According to r²SCAN+rVV10, a free-standing (101) film of 6 cation layers cut from anatase (I41/amd) TiO2 (2×1 cell, bare, doped with 1 Al for Ti and 1 F for O per 39 Å² cell, dopants in the outermost cation layer) (remark: not checked against measurements) has a shortest distance from Al to F of 1.81 Å and a mean change in the bond vectors far from the dopants of 0.01 Å.